HSE06 + one-dimensional multiphonon theory run on 4H-SiC (space group P63mc, No. 186), nitrogen dopant on a carbon site neighboring a vacant carbon site, C h site and C k site, spin polarization 0 μB at q=+3, 1 μB at q=+2, metastable atomic arrangement at q=+2 (remark: the pair isn't bound at some charges; the repulsion is overstated; such values missed their lab check badly, and real capture can be far faster) finished: direct NMP hole capture cross section, 300 K, charge state +2 = 4.2e-21 cm², direct NMP hole capture cross section, 150 K, charge state +2 = 9.4e-23 cm², direct NMP hole capture cross section, 450 K, charge state +2 = 3.1e-20 cm², Cp (300 K, direct multiphonon capture, defect charge q = +2 before capture) = 3.8e-14 cm³/s, activation energy of the hole capture cross section near 300 K for charge state +2 = 0.13 eV
HSE06 + one-dimensional multiphonon theory run on InGaZnO4 (space group P2/m), N on O's site next to Zn on Ga's site, with its cations ordered, on the O site with 2 Ga + 2 Zn neighbours at a mean 2.03 Å, net spin 1 μB at charge -1 and 0 μB at charge -2 (remark: the pair isn't bound at some charges; such values missed their lab check badly, and real capture can be far faster) finished: electron-capture cross section of the -1 charge state at room temperature, direct multiphonon process = 2.9e-19 cm², electron-capture cross section of the -1 charge state at 150 K, direct multiphonon process = 2.8e-21 cm², electron-capture cross section of the -1 charge state at 450 K, direct multiphonon process = 1.9e-18 cm², electron capture coefficient Cn at room temperature by direct multiphonon capture, initial charge state -1 = 6.9e-12 cm³/s, thermal activation energy of σn near 300 K, electron capture at q = -1 = 0.14 eV
DD-r2SCAN + one-dimensional multiphonon theory with HSE06 coupling run on m-ZrO2, oxygen self-interstitial, total magnetic moment 0 μB for q = 0 and 1 μB for q = -1 (remark: a lower electronic state was found; one charge is never the lowest (negative U); one vibration describes it poorly; from an extrapolated curve; such values missed their lab check badly, and real capture can be far faster) finished: electron-capture cross section of the 0 charge state at room temperature, direct multiphonon process = 9.5e-16 cm²
HISS + one-dimensional multiphonon theory with HSE06 coupling run on wurtzite GaN (space group P63mc), Be on Ga's site next to Ca on Ga's site, net spin 1 μB at charge -1 and 0 μB at charge -2 (remark: the pair isn't bound at some charges; depends on where the coupling is taken; such values missed their lab check badly, and real capture can be far faster) finished: electron-capture cross section of the -1 charge state at room temperature, direct multiphonon process = 4.6e-24 cm²
HSE06 + one-dimensional multiphonon theory run on β-Ga2O3 (space group C2/m, No. 12), oxygen self-interstitial, total magnetic moment 1 μB for q = +1 and 0 μB for q = 0 (remark: the host also self-traps holes; such values missed their lab check badly, and real capture can be far faster) finished: direct NMP hole capture cross section, 300 K, charge state 0 = 2.9e-15 cm², direct NMP hole capture cross section, 150 K, charge state 0 = 4.6e-15 cm², direct NMP hole capture cross section, 450 K, charge state 0 = 2.1e-15 cm², Cp (300 K, direct multiphonon capture, defect charge q = 0 before capture) = 1.7e-08 cm³/s, activation energy of the hole capture cross section near 300 K for charge state 0 = -0.02 eV